Simulation summary

With the study of adsorption in HSE06 (starting from r²SCAN's structures), we obtain for the (010) surface of ordered BeGeAs₀.₅P₁.₅ [Pc] an E_ads of CO (HSE06) of -0.63 eV.